DFT results

r²SCAN+rVV10 gives a cubic PdCu₃ (111)/rhombohedral Cr₂O₃ (0001) junction a shortest distance across of 2.24 Å and an interface dipole of 1.40 eV.